First-principles data

Al(111) (clean surface), ordered monolayer of the sulfonic acid C6H6O3S (R-SO3H → RSO3* + ½ H2, R = phenyl), 4.84 molecules per nm², 2 per cell by rev-vdW-DF2 (remark: this kind of calculation missed its lab check) -> ML thickness (top atom of uncoated substrate to top atom of film, leaving out H) 7.0 angstrom
clean AlN(10-10) surface, surface Al atom (bonded to 3 N, and to F of the adsorbate; level with the adsorbate-free surface's top heavy atom; one of 2 alike) beside reacted XeF2 (split into Xe (on Al) and 2 × F (on Al)), coverage 1.08 per nm² by r2SCAN ΔSCF on r2SCAN+rVV10 geometries (remark: its lab check passed, but had no case like this; other products may be lower; less sure, as electrons probably drifted into a level that the hole pulls down) -> Al 2p3/2 BE shift from the substrate signal 0.55 eV, Al 2p3/2 XPS shift due to final-state effects, measured from the substrate's own peak 0.43 eV
atom of fluorine bound to the aluminum-terminated (110) face of Al3Ta already covered with 9.3 carbon atoms per square nanometer, 1.4 nm² cell by rev-vdW-DF2 (remark: the surface itself rearranges; the layer rearranges into a lower form than its reference; the search may have missed a lower arrangement of the layer; may include a further rebuilding of the surface) -> change in work function due to adsorption -0.10 eV, ω_max of the adsorbate (harmonic) 406 cm⁻¹
sapphire (Al2O3), platinum-on-aluminum substitution (Pt(Al)), charge -3, Pt relaxed off the site by PBEsol -> on-site IFC of Pt (softest axis) 9.2 eV/Å², Pt self-force constant in the principal direction of intermediate stiffness 15.0 eV/Å², Pt self-force constant along the stiffest principal axis 37.1 eV/Å²